Relaxed structures from a DFT study of interstitial C in Al2SbAs (P-4m2)

They can include metastable forms and reference structures, such as a clean host or a free molecule. Learned potentials proposed many of the starting structures, and made any amorphous part.

A periodic cell (Al48As24CSb24, charge +1, atomic moments summing to 0.5 μB), relaxed in r2SCAN+rVV10:
97
Lattice="0 8.3578 11.8363 8.3578 -12.5367 0 8.3578 12.5367 0" pbc="T T T"
Sb 4.177 -4.173 0.001
Sb 8.37 -4.133 0.004
Sb 4.176 0 0.016
Sb 8.404 0.004 0.04
Sb 12.536 0 0.013
Sb 16.668 -0.005 0.033
Sb 12.534 4.164 0.007
Sb 8.351 8.399 0.001
Al 8.291 -6.255 1.512
Al 4.182 6.275 1.522
Al 8.436 6.282 1.512
Al 8.32 -10.458 1.607
Al 4.181 -2.087 1.607
Al 8.369 -2.082 1.637
Al 12.539 -2.095 1.595
Al 4.183 2.102 1.575
Al 8.399 2.086 1.617
Al 12.536 2.088 1.61
Al 12.538 6.262 1.587
Al 8.354 10.454 1.633
As 10.386 -6.217 2.817
As 6.335 6.333 2.81
As 2.086 2.081 2.931
As 6.273 2.074 2.935
As 6.259 -6.267 2.957
As 6.26 -2.066 2.981
As 10.468 -2.11 2.985
As 10.465 2.086 3.001
As 14.61 2.084 2.994
As 10.459 6.269 2.962
As 6.251 10.43 2.979
As 10.457 10.473 2.981
Al 1.861 4.237 4.12
Al 6.496 4.247 4.109
Al 6.254 -4.171 4.315
Al 10.43 -4.225 4.302
Al 10.455 -0.022 4.34
Al 14.616 -0.022 4.335
Al 10.447 4.185 4.339
Al 14.622 4.182 4.331
Al 6.287 8.319 4.299
Al 10.457 8.367 4.316
Al 2.108 0.024 4.357
Al 6.246 0.021 4.361
Sb 4.176 4.62 5.327
Sb 8.349 -4.18 5.903
Sb 12.536 -0.136 5.946
Sb 8.357 -0.008 5.92
Sb 12.54 4.149 5.934
Sb 4.182 7.965 5.883
Sb 8.362 8.36 5.905
Sb 12.533 8.412 5.928
Sb 8.354 12.528 5.917
Sb 8.356 16.71 5.948
Sb 4.175 0.231 5.981
Sb 8.347 4.181 5.952
C 4.186 4.173 7.328
Al 8.343 -6.249 7.507
Al 8.351 -2.1 7.505
Al 12.54 2.021 7.514
Al 8.352 2.065 7.525
Al 8.383 6.293 7.514
Al 12.541 6.283 7.496
Al 4.182 10.246 7.507
Al 8.368 10.437 7.506
Al 12.537 10.554 7.482
Al 8.367 14.599 7.524
Al 4.179 2.289 7.738
Al 4.186 6.009 7.934
As 6.258 -2.104 8.861
As 10.448 -2.128 8.859
As 10.448 2.08 8.87
As 10.465 6.271 8.873
As 14.618 6.266 8.867
As 6.268 10.409 8.862
As 10.457 10.436 8.862
As 6.27 14.615 8.871
As 6.325 2.058 8.954
As 1.993 6.313 8.972
As 6.374 6.309 8.985
As 10.388 14.593 8.955
Al 10.449 -0.019 10.21
Al 10.447 4.178 10.224
Al 14.633 4.177 10.224
Al 10.464 8.356 10.234
Al 14.608 8.352 10.231
Al 6.269 12.518 10.214
Al 6.27 -0.049 10.254
Al 2.067 4.176 10.259
Al 6.294 4.172 10.271
Al 2.051 8.391 10.308
Al 6.307 8.394 10.312
Al 10.437 12.489 10.259
Sb 8.363 -0.035 11.826
Sb 12.539 4.199 11.807
Sb 4.178 12.526 11.802
Sb 8.348 12.503 11.83

A periodic cell (Al24As12CSb12, charge +1, atomic moments summing to 0.5 μB), relaxed in r2SCAN+rVV10 with forces of up to 0.18 eV/Å left:
49
Lattice="-4.1789 -8.3578 -5.9181 4.1789 -8.3578 5.9181 -8.3578 4.1789 5.9181" pbc="T T T"
Sb -4.148 -8.358 -5.845
As -6.258 -6.241 -2.971
Al -6.165 -8.364 -1.712
Al -2.046 -8.377 -1.592
Al -6.257 -4.187 -1.573
Al -2.04 -4.181 -1.593
Al -2.13 -12.478 -1.44
Sb -4.162 -8.381 -0.015
Sb -4.141 -4.187 -0.016
Sb -4.258 -12.496 0.073
Sb 0.005 -12.506 0.084
Sb -8.291 -4.311 0.094
Al 0.026 -14.612 1.633
Al -4.201 -10.412 1.646
Al -8.334 -6.494 1.616
Al -4.135 -6.286 1.561
Al 0.072 -6.293 1.577
Al -8.375 -2.098 1.563
Al -4.173 -2.121 1.587
Al 0.064 -2.124 1.593
Al -0.004 -10.424 1.672
As -6.233 -6.357 2.926
As -2.036 -6.309 2.913
As -6.289 -2.111 2.896
As -2.045 -2.108 2.895
As -2.109 -10.439 3.011
As 2.104 -10.404 3.012
As -10.408 -6.319 2.992
As -10.42 -2.098 2.977
As 1.976 -6.261 3.217
As -6.102 -10.423 3.266
Al -6.363 -4.221 4.18
Al -2.005 -4.202 4.203
Al -6.346 0.004 4.183
Al -2.093 -8.342 4.343
Al -6.203 -12.589 4.471
Al 2.073 -8.401 4.472
Al -6.221 -8.274 4.481
Sb -4.193 -4.086 5.657
Sb -4.169 -0.134 5.66
Sb -8.314 -4.211 5.93
Sb -8.302 -0.022 5.918
Sb -0.041 -8.36 5.987
Sb -4.128 -8.229 6.019
C -4.131 -2.111 6.368
Al -0.004 -6.248 7.534
Al -4.184 -6.058 7.549
Al -4.141 -2.076 8.241
As -2.096 -6.191 8.886

A periodic cell (Al24As12CSb12, charge +2), relaxed in HSE06 with forces of up to 0.30 eV/Å left:
49
Lattice="-4.1789 -8.3578 -5.9181 4.1789 -8.3578 5.9181 -8.3578 4.1789 5.9181" pbc="T T T"
Sb -4.146 -8.331 -5.835
As -6.275 -6.253 -2.94
Al -1.854 -8.361 -1.652
Al -6.126 -8.359 -1.627
Al -6.243 -4.165 -1.602
Al -2.044 -4.236 -1.461
Al -2.198 -12.455 -1.431
Sb -8.263 -8.4 -0.065
Sb -3.973 -8.395 -0.055
Sb -8.335 -4.167 -0.008
Sb -4.187 -4.183 0.037
Sb -0.048 -12.515 0.094
Al -8.372 -6.301 1.519
Al -4.121 -6.331 1.527
Al -8.386 -2.043 1.531
Al -4.134 -2.038 1.546
Al -4.185 -10.434 1.583
Al 0.064 -2.072 1.645
Al 0.017 -14.613 1.677
Al 0.037 -10.45 1.694
Al 0.079 -6.244 1.664
As -6.267 -6.404 2.815
As -6.276 -1.969 2.826
As -2.067 -6.315 2.905
As -2.066 -2.055 2.924
As -6.252 -10.424 3.011
As -2.107 -10.434 2.962
As -10.364 -6.291 2.994
As -10.377 -2.067 2.998
As 2.056 -10.482 3.151
As 2.06 -6.192 3.154
Al -5.921 -4.186 3.743
Al -2.287 -4.188 4.188
Al -2.089 -8.346 4.302
Al -6.238 -0.004 4.346
Al -6.28 -12.515 4.372
Al -6.35 -8.33 4.379
Al 2.113 -8.335 4.443
C -4.182 -4.181 4.607
Sb -4.203 -8.291 5.879
Sb -0.032 -8.311 5.918
Sb -0.24 -4.16 5.929
Sb -7.921 -4.181 6.008
Sb -8.272 0.005 5.991
Sb -4.944 -4.147 6.472
Al -0.009 -6.241 7.515
Al -4.226 -6.511 7.787
Al -4.226 -1.785 7.792
As -2.07 -6.244 8.937

A periodic cell (Al24As12CSb12, charge +1, net moment 1 μB), relaxed in HSE06 with forces of up to 0.37 eV/Å left:
49
Lattice="-4.1789 -8.3578 -5.9181 4.1789 -8.3578 5.9181 -8.3578 4.1789 5.9181" pbc="T T T"
Al -4.313 -6.482 -4.165
C -2.82 -7.004 -2.953
As -6.407 -6.308 -2.894
Al -2.306 -8.479 -1.728
Al -6.321 -8.4 -1.563
Al -6.315 -4.194 -1.591
Al -2.072 -12.613 -1.513
Al -2.137 -3.761 -1.496
Sb -0.145 -8.357 -0.129
Sb -4.245 -8.394 0.041
Sb -4.221 -4.216 0.007
Sb -0.05 -0.075 0.004
Sb 0.022 -12.678 0.141
Sb -8.377 -8.374 0.056
Sb -8.379 -4.208 0.052
Al -0.098 -10.442 1.518
Al -7.942 -2.081 1.488
Al -4.219 -10.481 1.624
Al -8.334 -6.298 1.65
Al -4.176 -6.307 1.615
Al -0.055 -6.328 1.557
Al 0.025 -2.159 1.61
Al -4.078 -2.113 1.586
As 2.023 -10.255 2.868
As 2.04 -6.248 2.937
As -9.909 -1.521 2.949
As -6.296 -10.455 2.995
As -2.127 -10.464 2.97
As -10.438 -6.409 2.968
As -6.254 -6.305 3.006
As -2.097 -6.284 2.968
As -6.074 -2.103 3.041
As -2.039 -2.122 2.978
Al -2.086 -8.374 4.31
Al 2.037 -8.268 4.321
Al -2.093 -4.2 4.334
Al -6.242 0.019 4.334
Al -6.299 -12.517 4.366
Al -6.304 -8.398 4.38
Al -6.292 -4.22 4.356
Sb -0.024 -8.369 5.939
Sb -4.173 -8.315 5.938
Sb -4.189 -4.172 5.927
Sb -0.02 -4.202 5.947
Sb -8.356 -0.045 5.888
Al -0.081 -6.283 7.527
Al -4.181 -6.226 7.541
Al -4.206 -2.108 7.545
As -2.124 -6.25 8.926

A periodic cell (Al24As12CSb12), relaxed in HSE06 with forces of up to 0.30 eV/Å left:
49
Lattice="-4.1789 -8.3578 -5.9181 4.1789 -8.3578 5.9181 -8.3578 4.1789 5.9181" pbc="T T T"
Al -4.368 -6.429 -4.055
C -2.867 -7.022 -2.962
As -6.498 -6.289 -2.868
Al -2.274 -8.501 -1.847
Al -6.305 -8.396 -1.567
Al -6.348 -4.181 -1.564
Al -2.158 -3.783 -1.642
Al -2.064 -12.635 -1.509
Sb -0.155 -8.346 -0.18
Sb -4.189 -8.403 -0.01
Sb -4.195 -4.218 -0.039
Sb -8.355 -8.392 0.059
Sb -8.382 -4.187 0.115
Sb -0.064 -0.001 0.055
Sb 0.008 -12.68 0.169
Al -0.11 -10.41 1.495
Al -0.063 -6.31 1.51
Al -4.229 -10.464 1.612
Al -4.161 -6.316 1.575
Al 0.058 -2.152 1.573
Al -7.934 -2.101 1.637
Al -4.029 -2.123 1.556
Al -8.305 -6.321 1.657
As 1.995 -10.187 2.855
As -10.417 -6.472 2.947
As 2.027 -6.249 2.921
As -9.939 -1.546 2.917
As -6.29 -10.459 3.016
As -2.14 -10.457 2.966
As -6.218 -6.324 3.016
As -2.092 -6.286 2.951
As -2 -2.117 2.959
As -5.976 -2.113 3.051
Al -2.105 -8.368 4.317
Al 2.043 -8.242 4.337
Al -2.083 -4.196 4.315
Al -6.307 -12.507 4.42
Al -6.287 -8.41 4.427
Al -6.261 -4.224 4.36
Al -6.242 -0.002 4.357
Sb -8.409 -0.022 5.843
Sb -0.035 -8.357 5.938
Sb -4.163 -4.189 5.938
Sb -0.024 -4.204 5.947
Sb -4.151 -8.367 5.989
Al -0.142 -6.278 7.541
Al -4.203 -6.244 7.554
Al -4.199 -2.118 7.559
As -2.159 -6.248 8.966

A periodic cell (Al24As12CSb12, charge -1, net moment 1 μB), relaxed in HSE06:
49
Lattice="-4.1789 -8.3578 -5.9181 4.1789 -8.3578 5.9181 -8.3578 4.1789 5.9181" pbc="T T T"
Al -4.337 -6.482 -4.088
As -2.06 -10.569 -2.918
C -2.933 -7.024 -2.868
As -6.477 -6.296 -2.886
Al -2.298 -8.426 -1.727
Al -6.319 -4.194 -1.563
Al -2.056 -3.956 -1.638
Al -2.06 -12.595 -1.521
Al -6.296 -8.379 -1.545
Sb -0.136 -8.355 -0.129
Sb -4.154 -4.236 -0.048
Sb -0.008 -4.17 -0.006
Sb -0.064 -0.028 0.012
Sb -8.366 -8.369 0.068
Sb -4.222 -8.437 0.074
Sb -8.357 -4.155 0.107
Sb -0.015 -12.704 0.155
Al -0.078 -10.452 1.511
Al -0.028 -6.297 1.524
Al -4.177 -6.311 1.594
Al -4.045 -2.139 1.558
Al 0.071 -2.117 1.606
Al -8.022 -2.02 1.621
Al -4.242 -10.498 1.658
Al -8.326 -6.281 1.666
As -10.149 -1.405 2.526
As 2.01 -10.285 2.898
As -2.073 -6.257 2.932
As 2.041 -6.247 2.944
As -6.304 -10.478 3.041
As -2.122 -10.464 2.966
As -6.237 -6.32 3.028
As -6.026 -2.123 3.019
As -2.012 -2.099 2.974
Al -2.061 -8.341 4.276
Al 2.062 -8.288 4.306
Al -2.083 -4.184 4.326
Al -6.291 -12.539 4.421
Al -6.287 -8.413 4.444
Al -6.274 -4.213 4.36
Al -6.25 -0.021 4.354
Sb -0.008 -8.373 5.926
Sb -4.09 -8.33 5.901
Sb -4.174 -4.183 5.944
Sb -0.019 -4.211 5.953
Al -4.214 -6.266 7.54
Al -0.129 -6.298 7.537
Al -4.198 -2.106 7.563
As -2.157 -6.271 8.947

A periodic cell (Al24As12CSb12, charge -2), relaxed in HSE06 with forces of up to 0.11 eV/Å left:
49
Lattice="-4.1789 -8.3578 -5.9181 4.1789 -8.3578 5.9181 -8.3578 4.1789 5.9181" pbc="T T T"
Sb -4.199 -8.318 -5.809
Al -4.123 -6.373 -3.964
As -2.14 -10.384 -2.915
As -6.396 -6.336 -2.941
C -2.803 -6.419 -2.494
Al -2.328 -8.112 -1.683
Al -2.276 -4.632 -1.724
Al -6.274 -4.248 -1.606
Al -2.079 -12.478 -1.543
Al -6.329 -8.374 -1.527
Sb -0.142 -8.344 -0.093
Sb -0.141 -4.242 -0.107
Sb -8.321 -4.263 0.003
Sb -4.213 -4.192 0.039
Sb -0.046 -12.656 0.146
Sb -4.252 -8.41 0.096
Al -7.864 -2.104 1.408
Al 0.027 -6.269 1.534
Al 0.006 -2.162 1.546
Al 0.002 -10.434 1.555
Al -4.247 -6.283 1.628
Al -4.052 -2.105 1.604
Al -4.231 -10.492 1.661
Al -8.381 -6.292 1.679
As -9.982 -1.334 2.016
As -2.091 -10.486 2.948
As -2.068 -6.231 2.89
As -6.31 -10.491 3.038
As 2.055 -6.231 3.009
As -6.044 -2.134 3.031
As -2.021 -2.112 3.006
As 2.001 -10.502 3.065
As -6.297 -6.335 3.059
Al -1.982 -8.328 4.197
Al 2.108 -8.35 4.325
Al -6.322 -0.028 4.349
Al -6.312 -12.563 4.417
Al -6.296 -4.224 4.378
Al -2.129 -4.209 4.356
Al -6.291 -8.438 4.471
Sb -4.002 -8.317 5.789
Sb 0.015 -8.366 5.927
Sb -4.216 -4.257 6.002
Sb -0.032 -4.204 5.952
Sb -4.247 -0.029 5.991
Al -0.102 -6.299 7.545
Al -4.292 -6.389 7.59
Al -4.22 -2.132 7.57
As -2.17 -6.291 8.926

A periodic cell (Al24As12CSb12, charge +2), relaxed in DD-RSH-CAM with forces of up to 0.20 eV/Å left:
49
Lattice="-4.1789 -8.3578 -5.9181 4.1789 -8.3578 5.9181 -8.3578 4.1789 5.9181" pbc="T T T"
Sb -4.147 -8.331 -5.834
As -6.275 -6.253 -2.94
Al -1.849 -8.361 -1.653
Al -6.124 -8.358 -1.627
Al -6.243 -4.164 -1.604
Al -2.044 -4.236 -1.46
Al -2.202 -12.455 -1.43
Sb -8.26 -8.401 -0.066
Sb -3.969 -8.396 -0.057
Sb -8.334 -4.167 -0.007
Sb -4.188 -4.183 0.039
Sb -0.05 -12.514 0.095
Al -8.372 -6.302 1.518
Al -4.122 -6.333 1.528
Al -8.387 -2.042 1.53
Al -4.135 -2.037 1.547
Al -4.187 -10.433 1.585
Al 0.064 -2.073 1.647
Al 0.018 -14.613 1.679
Al 0.037 -10.447 1.693
Al 0.08 -6.246 1.665
As -6.268 -6.405 2.815
As -6.277 -1.968 2.826
As -2.068 -6.315 2.905
As -2.067 -2.055 2.926
As -6.253 -10.425 3.011
As -2.107 -10.434 2.961
As -10.363 -6.292 2.995
As -10.376 -2.067 2.999
As 2.055 -10.483 3.151
As 2.06 -6.191 3.155
Al -5.922 -4.186 3.742
Al -2.288 -4.188 4.189
Al -2.09 -8.347 4.301
Al -6.236 -0.003 4.345
Al -6.28 -12.515 4.371
Al -6.35 -8.331 4.379
Al 2.114 -8.335 4.441
C -4.183 -4.18 4.604
Sb -4.202 -8.289 5.879
Sb -0.033 -8.31 5.917
Sb -0.246 -4.159 5.932
Sb -7.917 -4.18 6.005
Sb -8.271 0.005 5.992
Sb -4.941 -4.147 6.474
Al -0.009 -6.241 7.517
Al -4.226 -6.505 7.784
Al -4.226 -1.79 7.789
As -2.069 -6.244 8.937

A periodic cell (Al24As12CSb12, charge +1, net moment 1 μB), relaxed in DD-RSH-CAM with forces of up to 0.28 eV/Å left:
49
Lattice="-4.1789 -8.3578 -5.9181 4.1789 -8.3578 5.9181 -8.3578 4.1789 5.9181" pbc="T T T"
Al -4.312 -6.484 -4.164
C -2.822 -7.007 -2.953
As -6.406 -6.307 -2.894
Al -2.307 -8.477 -1.73
Al -6.32 -8.4 -1.565
Al -6.316 -4.194 -1.591
Al -2.07 -12.612 -1.512
Al -2.138 -3.764 -1.503
Sb -0.148 -8.356 -0.13
Sb -4.245 -8.393 0.042
Sb -4.221 -4.219 0.006
Sb -0.05 -0.076 0.002
Sb 0.024 -12.68 0.142
Sb -8.377 -8.374 0.056
Sb -8.381 -4.206 0.053
Al -0.098 -10.442 1.517
Al -7.944 -2.081 1.495
Al -4.219 -10.481 1.625
Al -4.175 -6.306 1.617
Al -0.054 -6.329 1.558
Al 0.027 -2.16 1.611
Al -4.077 -2.115 1.586
Al -8.333 -6.297 1.65
As 2.022 -10.251 2.866
As 2.04 -6.245 2.938
As -9.91 -1.522 2.948
As -6.296 -10.455 2.995
As -2.127 -10.465 2.97
As -10.436 -6.408 2.969
As -6.253 -6.305 3.006
As -2.097 -6.284 2.968
As -6.071 -2.103 3.042
As -2.037 -2.122 2.978
Al -2.086 -8.374 4.309
Al 2.035 -8.266 4.32
Al -2.093 -4.2 4.333
Al -6.242 0.019 4.333
Al -6.298 -12.517 4.364
Al -6.304 -8.398 4.379
Al -6.293 -4.22 4.355
Sb -0.025 -8.37 5.94
Sb -4.175 -8.314 5.939
Sb -4.189 -4.172 5.927
Sb -0.02 -4.202 5.946
Sb -8.357 -0.047 5.887
Al -0.081 -6.283 7.527
Al -4.182 -6.227 7.542
Al -4.206 -2.108 7.546
As -2.123 -6.25 8.926

A periodic cell (Al24As12CSb12), relaxed in DD-RSH-CAM with forces of up to 0.28 eV/Å left:
49
Lattice="-4.1789 -8.3578 -5.9181 4.1789 -8.3578 5.9181 -8.3578 4.1789 5.9181" pbc="T T T"
Al -4.37 -6.428 -4.053
C -2.871 -7.025 -2.963
As -6.5 -6.288 -2.866
Al -2.273 -8.501 -1.851
Al -6.306 -8.397 -1.568
Al -6.349 -4.179 -1.563
Al -2.16 -3.784 -1.648
Al -2.062 -12.634 -1.508
Sb -0.158 -8.345 -0.183
Sb -0.055 -4.203 -0.078
Sb -4.188 -8.401 -0.012
Sb -4.195 -4.22 -0.04
Sb -8.356 -8.393 0.059
Sb -8.384 -4.185 0.117
Sb -0.062 0 0.057
Sb 0.011 -12.682 0.171
Al -0.111 -10.409 1.494
Al -0.063 -6.31 1.51
Al -4.228 -10.463 1.611
Al -4.161 -6.316 1.576
Al 0.06 -2.154 1.572
Al -7.934 -2.102 1.644
Al -4.026 -2.125 1.556
Al -8.303 -6.32 1.658
As 1.994 -10.182 2.854
As -10.415 -6.473 2.946
As 2.026 -6.246 2.921
As -9.942 -1.548 2.914
As -6.29 -10.458 3.015
As -2.14 -10.457 2.965
As -6.217 -6.324 3.017
As -2.091 -6.286 2.951
As -1.996 -2.118 2.959
As -5.971 -2.114 3.053
Al -2.106 -8.368 4.316
Al 2.042 -8.239 4.337
Al -2.084 -4.195 4.314
Al -6.306 -12.506 4.419
Al -6.287 -8.41 4.427
Al -6.262 -4.223 4.36
Al -6.242 -0.003 4.356
Sb -0.036 -8.358 5.938
Sb -4.163 -4.189 5.938
Sb -0.024 -4.203 5.947
Sb -4.152 -8.37 5.992
Al -0.143 -6.278 7.541
Al -4.204 -6.245 7.556
Al -4.2 -2.119 7.56
As -2.159 -6.248 8.967

A periodic cell (Al24As12CSb12, charge -1, net moment 1 μB), relaxed in DD-RSH-CAM:
49
Lattice="-4.1789 -8.3578 -5.9181 4.1789 -8.3578 5.9181 -8.3578 4.1789 5.9181" pbc="T T T"
Al -4.34 -6.484 -4.089
As -2.059 -10.567 -2.917
C -2.938 -7.026 -2.869
As -6.477 -6.296 -2.884
Al -2.298 -8.424 -1.728
Al -6.32 -4.192 -1.563
Al -2.055 -3.957 -1.642
Al -2.057 -12.593 -1.52
Al -6.297 -8.38 -1.545
Sb -0.138 -8.353 -0.132
Sb -4.153 -4.237 -0.05
Sb -0.01 -4.17 -0.006
Sb -0.063 -0.028 0.012
Sb -8.367 -8.369 0.069
Sb -4.221 -8.435 0.074
Sb -8.359 -4.153 0.108
Sb -0.011 -12.707 0.159
Al -0.08 -10.451 1.51
Al -0.027 -6.298 1.524
Al -4.177 -6.31 1.596
Al -4.043 -2.141 1.558
Al 0.073 -2.117 1.606
Al -8.022 -2.019 1.624
Al -4.242 -10.498 1.658
Al -8.325 -6.28 1.667
As -10.154 -1.407 2.521
As 2.008 -10.284 2.897
As -2.072 -6.257 2.931
As 2.04 -6.244 2.945
As -6.304 -10.478 3.041
As -2.122 -10.463 2.966
As -6.236 -6.321 3.03
As -6.023 -2.124 3.02
As -2.009 -2.1 2.973
Al -2.061 -8.34 4.274
Al 2.061 -8.287 4.305
Al -2.084 -4.184 4.324
Al -6.289 -12.538 4.419
Al -6.286 -8.413 4.444
Al -6.274 -4.214 4.359
Al -6.251 -0.022 4.353
Sb -0.008 -8.374 5.926
Sb -4.09 -8.331 5.903
Sb -4.174 -4.184 5.945
Sb -0.018 -4.21 5.952
Al -4.215 -6.267 7.542
Al -0.129 -6.298 7.537
Al -4.199 -2.107 7.564
As -2.156 -6.271 8.948

A periodic cell (Al24As12CSb12, charge -2), relaxed in DD-RSH-CAM with forces of up to 0.12 eV/Å left:
49
Lattice="-4.1789 -8.3578 -5.9181 4.1789 -8.3578 5.9181 -8.3578 4.1789 5.9181" pbc="T T T"
Sb -4.199 -8.316 -5.808
Al -4.125 -6.374 -3.962
As -2.14 -10.382 -2.914
As -6.398 -6.336 -2.941
C -2.805 -6.416 -2.495
Al -2.326 -8.11 -1.689
Al -2.278 -4.631 -1.726
Al -6.277 -4.247 -1.607
Al -2.077 -12.477 -1.543
Al -6.329 -8.375 -1.527
Sb -0.145 -8.343 -0.094
Sb -0.144 -4.241 -0.109
Sb -8.324 -4.263 0.005
Sb -4.215 -4.193 0.038
Sb -0.044 -12.66 0.149
Sb -4.249 -8.409 0.093
Al -7.86 -2.104 1.41
Al 0.029 -6.267 1.533
Al 0.007 -2.163 1.545
Al 0.002 -10.433 1.554
Al -4.247 -6.284 1.63
Al -4.049 -2.105 1.604
Al -4.231 -10.492 1.661
Al -8.381 -6.292 1.682
As -9.984 -1.337 2.014
As -2.091 -10.486 2.947
As -2.067 -6.23 2.888
As -6.31 -10.491 3.038
As 2.055 -6.23 3.011
As -6.04 -2.135 3.033
As -2.018 -2.112 3.007
As 2 -10.506 3.067
As -6.297 -6.336 3.061
Al -1.981 -8.327 4.194
Al 2.108 -8.35 4.322
Al -6.322 -0.027 4.348
Al -6.313 -12.563 4.415
Al -6.297 -4.225 4.379
Al -2.13 -4.209 4.356
Al -6.292 -8.439 4.472
Sb -4.002 -8.318 5.79
Sb 0.015 -8.367 5.926
Sb -4.217 -4.259 6.004
Sb -0.031 -4.203 5.951
Sb -4.248 -0.029 5.992
Al -0.104 -6.298 7.545
Al -4.293 -6.391 7.593
Al -4.22 -2.132 7.571
As -2.17 -6.291 8.926
